Simulation summary

transition-state theory on optB88-vdW//r²SCAN+rVV10 gives the reaction Hf(NMe2)4 → Hf(NMe2)3* + NMe2* (Hf(NMe2)4 = tetrakis(dimethylamido)hafnium) at a full inhibitor layer of bis(dimethylamino)dimethylsilane (bound by SiMe2(NMe2)2 + H* → SiC4H12N* + C2H7N; 1.4 per nm²), less one molecule per cell, on Cu₂O(100) with 5.6×10¹⁴ cm⁻² bridging OH (copper native oxide model) (1.43 nm² surface unit cell, gas-phase pressure of 10 Pa) (remark: not checked against measurements; from a constrained structure, not a true saddle; with estimated vibrations) a log10 k_fwd (k_fwd in s⁻¹, adsorbed reactant) at 250 °C of 6.8.

transition-state theory on optB88-vdW//r²SCAN+rVV10 predicts that the reaction Ru(tmm)(CO)3 → Ru(tmm)(CO)2* + CO (Ru(tmm)(CO)3 = tricarbonyl(trimethylenemethane)ruthenium) at a full inhibitor layer of (dimethylamino)trimethylsilane (bound by SiMe3(NMe2) + H* → SiC3H9* + C2H7N; 2.7 per nm²), less one molecule per cell, on amorphous MoO₃ with 4.1 OH/nm² (model of the native oxide on Mo) (1.46 nm² surface unit cell, gas-phase pressure of 10 Pa) (remark: not checked against measurements; a structure isn't fully relaxed; from a constrained structure, not a true saddle; one patch of a glass that a learned potential made; with estimated vibrations) has a log10 k_fwd (k_fwd in s⁻¹, adsorbed reactant) at 250 °C of -4.3.

transition-state theory on rev-vdW-DF2//r²SCAN+rVV10 predicts that the reaction HfCp(NMe2)3 → Hf(C5H5)(NMe2)2* + NMe2* (HfCp(NMe2)3 = (cyclopentadienyl)tris(dimethylamido)hafnium) at a full inhibitor layer of 3-hexyne (bound by hexyne → C6H9* + ½ H2; 3.4 per nm²) on clean W(110) surface (1.48 nm² surface unit cell, gas-phase pressure of 10 Pa) (remark: not checked against measurements; from a constrained structure, not a true saddle; the inhibitors move aside, over an unknown barrier; with estimated vibrations) has a log10 k_fwd (k_fwd in s⁻¹, adsorbed reactant) at 250 °C of -37.8.

transition-state theory on rev-vdW-DF2//r²SCAN+rVV10 gives the reaction [C5H9O2]* + Ru(tmm)(CO)3 → [C5H9O2]Ru(tmm)(CO)2* + CO (Ru(tmm)(CO)3 = tricarbonyl(trimethylenemethane)ruthenium) at a full inhibitor layer of pivalic acid (bound by tBuCOOH → C5H9O2* + ½ H2; 3.8 per nm²), less one molecule per cell, on clean Ru(0001) surface (1.57 nm² surface unit cell, gas-phase pressure of 10 Pa) (remark: not checked against measurements; from a constrained structure, not a true saddle; the products lie above the transition state; with estimated vibrations) a log10 k_fwd (k_fwd in s⁻¹, adsorbed reactant) at 250 °C of 3.0.